Computed values

At the RPBE//rev-vdW-DF2 level, the surface reaction Si(CH3)(OC(CH3)(CHC(CH3)(O)))(ads) → SiOC(CH3)(CHC(CH3)(O))(ads) + CH3(ads) on Pt(111) (remark: the barrier may be too low, as DFT didn't follow the whole path) shows an ETS − EIS, with the adsorbed reactant as initial state of 1.60 eV.
According to DD-PBE0 on HSE06 geometries, B on Al's site next to Ga on Al's site in wurtzite AlN [P63mc] (charge +1, spin 1/2, about C1 symmetry, nucleus: N with 4 Al at 1.87 to 1.90 Å, 2.9 Å from the atom with the most spin, the higher in isotropic coupling's size of 2 such) has an a_iso(¹⁴N) of 3.58 MHz, an axial part b of the ¹⁴N hyperfine interaction (A∥ = a_iso + 2b) of 2.24 MHz, a ¹⁴N NQCC of 0.10 MHz and a N↑ − N↓ in the atom's Voronoi cell of 0.038 electrons.
According to ωB97M-V/SMD//B3LYP-D4, the aqueous oxidation of the Si-Si bond of Si(OH)2-Si on an edge of a ten-atom cage cut from silicon and capped with H, as on a (100) face (a cluster model of silicon) by H2O2 with HF (3 further explicit waters, etchant at 1 mol/L, its parts already together, multistep oxidation) (remark: this method missed its lab check) has a ΔG(separated reactants → reactant complex) at 25 °C of 11.7 kJ/mol, a free energy ΔG of the reaction intermediate referenced to infinitely separated reactants (adduct, 25 °C) of 67.8 kJ/mol, a Gibbs free energy change from the free reactants to the second transition state (Si–O bond forms as the Si–Si and O–O bonds break, with 2 hydrogen transfers) at 25 °C of 85.6 kJ/mol and a G(product complex) − G(separated reactants) at 25 °C of -510.0 kJ/mol.
According to LC-ωPBE-D3(BJ)/SMD//B3LYP-D4, aqueous hydrolysis of the B-N bond in the boron nitride cluster model B(NH2)(OH)-NHB(NH2)2 (pure water, 3 explicit water molecules added, via the associative pathway) (remark: this method missed its lab check) has a Gibbs free energy of activation ΔG‡ at 25 °C for the greatest climb from the reactants or any previously reached minimum of 78.3 kJ/mol and a log₁₀(k_TST/s⁻¹) per bond (pure H₂O, 25 °C) of -0.9.
According to r2SCAN+rVV10//rev-vdW-DF2, the reaction Rh(Me-amd)(CO)2* → Rh(CH3NC(CH3)NCH2)(CO)2* + H* on Rh(111) (Me-amd: N,N'-dimethylacetamidinate) (remark: the same calculation in rev-vdW-DF2 missed its lab check; a ligand is bound by another atom than usual; the slab's lower magnetic state isn't used) has an ETS − EIS, with the adsorbed reactant as initial state of 0.82 eV.
At the r2SCAN+rVV10 level, a C atom (in C2H6GaO; bonded to 3 H and C) of the adsorbed product of the step O-GaEt2* + H2O → O-GaEt(OH)* + C2H6 (earlier: GaEt3 binds at O-H and loses Et as C2H6) on amorphous InGaZnO4 with 6.9 OH groups/nm² (at a coverage of 0.86/nm²) (remark: one small patch, and a learned potential made the glass; the surface is metastable, as it has a lower form; the product may have lower forms) shows a z − z(top heavy atom of the adsorbate-free surface) of 3.2 Å.
At the r²SCAN level, Hf-segregated Mo(110)/TiN(001) coincidence interface (Γ = 1/0.84 atoms/nm², 12:10 interface supercell, twisted by 26.2°, TiN lattice strained -1.9% and -4.1%) (remark: this method missed its lab check; an idealized interface, with no sites tried inside the TiN; the fracture surfaces are metastable) shows a Rice-Wang change in work of separation per solute atom, solute on the Mo fracture surface (negative if embrittling) of -0.36 eV and an areal change in interface separation energy caused by the solute, solute left on the Mo surface of -0.07 J m-2.
At the r²SCAN level, an O atom (of a hydroxyl; neighbours In at 2.12 Å (which has 5 O), In at 2.21 Å (6 O); H at 0.993 Å; 0.99 Å from the defect) at interstitial H (charge +1; as a hydroxyl; nearest metals In at 2.6 Å, In at 2.7 Å, In at 2.8 Å, In at 2.9 Å and In at 3.1 Å) in amorphous In-Zn oxide (In:Zn = 5:1) (remark: such values missed their lab check; a learned potential made the glass; the sign means little, as η is near 1) shows a ¹⁷O C_Q of 5.19 MHz and a η (EFG) of 0.91.
At the ωB97M-V/SMD//B3LYP-D4 level, the aqueous cleavage of the Si-Si bond of SiH2(SiH3)-SiH3 (a cluster model of silicon) by HF (2 further explicit waters, etchant at 1 mol/L, associative path) (remark: this method missed its lab check) shows a Gibbs free energy of activation ΔG‡ at 25 °C for the greatest climb from the reactants or any previously reached minimum of 120.2 kJ/mol, a log10(k_Eyring/s⁻¹) per bond at 25 °C with 1 mol/L etchant of -8.3 and a log k2 (Eyring, per bond, k2 in M⁻¹ s⁻¹, 25 °C, infinite dilution) of -8.3.
At the r²SCAN level, Rh migration by the vacancy mechanism in NiSi2 [Fm-3m] (on Si's site, paired with a vacancy of Si) shows a Q_Bader(Rh), lowest-energy state of -0.63 e, a magnetic moment of Rh in the lowest-energy state of 0 μB, a ΔV_rel (ground state) of -11.7 Å3, a shortest Rh-Si distance in the lowest-energy state of 2.52 Å and a shortest Rh-Ni distance in the lowest-energy state of 2.57 Å.
According to HISS, an O vacancy with added H near the SiO2/GaN(1-100) interface (d_int = 0.7 Å (in a-SiO2, from interface #1)) (remark: one site in one model; the passivant doesn't stay bonded at the defect; its depth differs with its charge; not checked against measurements) has an Eb(H) at constant q = +2 (vs. free H atom, Eb > 0 means bound) of 3.32 eV.
According to HSE06 (relaxed in HSE06), an O vacancy in amorphous Ga-Zn oxide (Ga:Zn = 1:5) (remark: a learned potential made the glass; not checked against measurements; the RPA puts such levels lower in energy) has a standard deviation over samples of the +2/0 occupancy level, each charge at its most stable site of 0.18 eV.
According to HSE06 on r2SCAN geometries, an extra Rh atom in amorphous SiBCN with 8% H (charge -1, Fermi level at mid-gap, mean over cells' lowest sites) (remark: not checked against measurements; the glass is a bond-switching model; the guest binds to a flaw of the glass in some cells; the glass settled further in some cells) has a solution energy relative to a free Rh atom of -4.41 eV.
At the HSE06 on r2SCAN geometries level, Ar interstitial at the 90° Shockley partial dislocation in silicon [Fd-3m] (Burgers vector 1/6⟨112⟩, line along ⟨110⟩, glide plane (111), core structure: glide set, with the double-period reconstruction, one defect per 15.4 Å of line) (remark: the same calculation in r2SCAN missed its lab check) shows a binding energy to the dislocation (positive = attractive) at a Fermi level 0.09 eV above the VBM of 2.75 eV and a binding energy to the dislocation (positive = attractive) at a Fermi level 0.97 eV above the VBM of 2.99 eV.
According to HSE06-D3(BJ)//r2SCAN+rVV10, the ligand transfer O* + TiF4 → O-TiF3* + F*, which hands F to a top Al atom (originally bonded to 3 O) on bare amorphous Al2O3 (1.11 nm² cell) (remark: not checked against measurements; a higher saddle may lie on the way; one patch of a glass that a learned potential made) has an activation energy Ea, referenced to the adsorbed state of 0.55 eV and a saddle-point energy relative to the separated reactants of -2.10 eV.
According to ωB97M-V/C-PCM//B3LYP-D4, Sn silicate Sn-O scission by HF2⁻ (SnF3-OSi(OH)3 cluster, aqueous phase) (3 extra explicit H2O, [etchant] = 1 M, incoming ligand coordinates to the metal first) (remark: this method missed its lab check; includes the metal's uptake of water; the metal may hold too few waters; forms with a further bridge, which can be much lower, were left out) has a G_rel of intermediate 3 (bond intact, new non-H2O ligand on metal, zero at separated reactants, 25 °C) of -176.7 kJ/mol, a ΔG(isolated reactants → Sn–O cleavage TS4) at 25 °C of -125.7 kJ/mol and a G(product complex) − G(separated reactants) at 25 °C of -177.2 kJ/mol.
At the rev-vdW-DF2 level, CF* decomposition to C* and F* over carbon-covered Ru(0001) (3.9 C adatoms per nm²) (surface cell area 1.02 nm²) (remark: this method missed its lab check on clean surfaces' barriers; the layer rearranges into a higher form than its reference, and a lower one may exist; the search may have missed a lower arrangement of the layer) shows an ETS − EIS, with the adsorbed reactant as initial state of 1.34 eV, a reverse barrier referenced to the products adsorbed separately of 1.02 eV and a transition-state energy relative to that on the clean surface, both referenced to the gas phase of 0.85 eV.
At the r²SCAN level, GaAlAs2 (P-4m2) at a substitutional Be doping level of 1.4×10²¹/cm³ (12.5% of Al positions) (ordered alloy, periodic dopants in charge state q = 0, undoped lattice parameters from r2SCAN, w/o SOC) (remark: not checked against measurements) shows a hole Fermi energy Ev − EF of the undoped host at equal hole density in the rigid-band approximation of 0.287 eV and a rigid-band density of states at the Fermi level of the undoped host at the same hole concentration of 7.6e+21 per eV per cm³.
According to HSE, Pd on Cd's site in Mg3CdTe4 [P-43m] (an ordered alloy, with the pure elements as reservoirs) (remark: a hybrid suits this metal reservoir poorly; not checked against measurements) has a defect formation energy E^f for a mid-gap Fermi level of 1.69 eV, a thermodynamically stable charge state at EF = E_VBM + Eg/2 of -1 e, an E_f(q = +1, EF = E_VBM) of 1.46 eV, an E_f(q = 0, EF = E_VBM) of 1.82 eV, an E_f(q = -1, EF = E_VBM) of 3.06 eV and an E_f(q = -2, EF = E_VBM) of 5.49 eV.
At the rev-vdW-DF2//r2SCAN+rVV10 level, SnCl4/m-ZrO2(-111) (clean surface) (associative (non-dissociative) adsorption at 0.75 nm⁻²) (remark: not checked against measurements) shows an energy of adsorption, negative when adsorption is favorable of -2.29 eV.
At the HSE06 on r2SCAN geometries level, the recoil ejection of Hf(OH) from the surface of amorphous HfO2 with 6.7 OH per nm² (kick along the outward normal to the group Hf(OH) as a whole, which has 6 Hf-O bonds to the surface and whose Hf lies 2.22 Å below the highest atom, 1.19 nm² cell at 0 K) (remark: not checked against measurements; a learned potential made the glass) shows an energy required to fully detach neutral Hf(OH) without re-optimisation of either fragment of 20.24 eV.
At the r2SCAN+rVV10 level, the reaction S-H* + TiCl4 → S-TiCl3* + HCl (first ligand exchange) on zinc-blende ZnS(110) with 1 ML H2S relative to surface Zn, 1/3 ML of it dissociated into SH and H (1.22 nm² surface cell) (remark: not checked against measurements; the reference surface relaxed to a lower form) shows a binding energy before reaction (negative if bound) of -0.63 eV, a reaction energy from separated reactants to separated products of 0.14 eV, an energy change from the separated reactants to the separated products, at the energetically preferred site found of -0.08 eV, a reaction energy from separated reactants to adsorbed products, before desorption of -0.23 eV and an energy cost of desorbing the gaseous product from the surface of 0.37 eV.
At the harmonic transition-state theory on optB88-vdW//rev-vdW-DF2 level, the N2H4* → 2 NH2* step on Ir(111) bearing an adlayer of 7.8 CO/nm² (surface cell area 1.03 nm²) (remark: the same calculation in rev-vdW-DF2 missed its lab check on clean surfaces' barriers; the layer rearranges into a higher form than its reference, and a lower one may exist; any barrier to entering the layer is left out; the saddle is mainly another motion than the bond's breaking) shows a log10 of the reactive sticking coefficient at 300 °C, neglecting site blocking by the layer of 0.0.
At the HSE06 on r2SCAN+rVV10 geometries level, polar orthorhombic (space group No. 29) HfO2 with Sr on 3.12% of cation sites, compensating V_O on 1.56% and uncompensated V_O on 3.12% of O sites (cell relaxed to zero stress, single Hf31SrO61 SQS, all units switched together through Pbcm, oxygen penetrating the cation planes) (remark: not checked against measurements) shows a ferroelectric switching barrier of 191.4 meV per formula unit.